Calculated properties

[LAK on r²SCAN geometries] amorphous InGaZnO4, Ga atom (bonded to 4 O; 2.36 Å from the defect) at an O vacancy (charge +2; the missing O was bonded to 1 In, 1 Ga and 2 Zn; nearest metals Zn at 1.9 Å, Ga at 2.4 Å, Zn at 2.5 Å, In at 2.6 Å and Ga at 3.4 Å) (remark: such values missed their lab check; a learned potential made the glass; includes a lasting rearrangement of the glass): NQCC C_Q for Ga-71 = 18.3 MHz